Computed values

Crystal	Symmetry	System	Functional	Remark	Result
trigonal TiP2O6F2	No. 147	-	LDA	-	theoretical E_g (direct) 2.892 eV
rhombohedral SiBiTe3	No. 148	-	LDA	-	direction-averaged hole mass m_h (harmonic mean) 0.672 m_0
rhombohedral GeAs2Te4	No. 166	Cl atom occupying an As lattice site (Cl_As), 1 out of 8	rev-vdW-DF2	-	a-axis lattice constant 4.172 Å; lattice parameter c 38.75 Å; average nearest-neighbor distance at the 6-coordinate dopant site 3.197 Å; volume change per atom 0.126 %
WMo3S2Te6	Pmm2	neutral S-on-Te antisite (site 1 of 3), 24-atom cell, from the pure elements	r²SCAN+rVV10	-	defect formation energy -1.16 eV
tetragonal AgCu2Cl4	No. 111	-	PBEsol	-	electronic DOS in a window of about ±0.4 eV centered on the Fermi energy 0.923 states/eV per atom; spin polarization near the Fermi level -15.27 %; maximum site-projected spin moment 0.161 μ_B
orthorhombic Ru3PtCu2Al2	No. 69	-	MACE-MPA-0 (machine-learned potential)	-	bulk modulus B 212 GPa
Mg3CdZn2S6	Cm	neutral Zn-on-Mg antisite (site 3 of 3), 36-atom cell, from the pure elements	LDA	doubtful: it includes the strain energy of another functional's geometry	defect formation energy 1.10 eV
monoclinic aluminum niobate	No. 15	-	MS2	doubtful: it includes the strain energy of another functional's geometry	enthalpy of formation -2.97 eV atom⁻¹
tetragonal RhAl5	No. 140	neutral missing Al atom (v_Al) (2-fold site), Al-rich case, periodic cell with 48 atoms	SevenNet-l3i5 (machine-learned potential)	-	defect formation energy 0.88 eV
orthorhombic HfSbTe	No. 71	(1 0 0)-oriented surface, 9.6 Å thick film	r2SCAN	-	E_surf 1.07 J m⁻²
monoclinic Mg2Cd5STe6	No. 8	-	AM05	-	theoretical max. energy gap near E_F 0.896 eV; theoretical energy separation between the highest filled and lowest empty states 0.896 eV
rhombohedral Ga2PbBr6	No. 146	neutral interstitial Cu atom (Cu_i), simulation box of 36 atoms	r²SCAN+D3(BJ)	-	largest displacement of a host atom 0.533 Å
hexagonal Nb2RhAl3	No. 194	(10-10)-oriented surface, 9.0 Å thick film	PET-OMat-S (machine-learned potential)	-	E_surf 1.80 J m⁻²
Bi2In3SbTe9	Cm	sheet, 1 layer	HSE06+D3	-	valence band maximum below the vacuum level 5.57 eV
hexagonal WNi2	No. 191	(10-10)-oriented surface, 10.5 Å thick film	BEEF-vdW	-	theoretical bandgap energy 0.00 eV
tetragonal Y4ScCu5	No. 123	-	LDA	doubtful: it includes the strain energy of another functional's geometry	enthalpy of formation -0.23 eV atom⁻¹
trigonal YScAu2Ga2	No. 164	(11-20)-oriented surface, 8.8 Å thick film	LDA	-	electronic DOS in a window of about ±0.2 eV centered on the Fermi energy 0.650 states/eV per atom
tetragonal europium hydride chloride	No. 129	-	PET-OMat-S (machine-learned potential)	-	bulk modulus B 38 GPa
triclinic Mg13Ag2	No. 2	Cu atom occupying an Ag lattice site (Cu_Ag), 1 out of 6	PBEsol	-	electronic DOS in a window of about ±0.4 eV centered on the Fermi energy 0.366 states/eV per atom
tetragonal SrNbIr	No. 129	Zr atom occupying a Nb lattice site (Zr_Nb), 1 out of 8	PET-OMat-S (machine-learned potential)	-	energy of substitution -0.60 eV
SrAg2Al2	I4/mmm	-	HISS	-	theoretical bandgap energy 0.00 eV
rhombohedral IrRh2NiAl4	No. 166	(10-10)-oriented surface, 3.6 Å thick film	MACE-MPA-0 (machine-learned potential)	-	E_surf 2.08 J m⁻²
orthorhombic La2Y2PtCu3	No. 25	-	r2SCAN	-	enthalpy of formation -0.48 eV atom⁻¹
Ti5Ru4Ga	P4/mmm	Sn substituting for Ga, 1 in 4	PET-MAD-S 1.6 (machine-learned potential)	-	energy of substitution 1.14 eV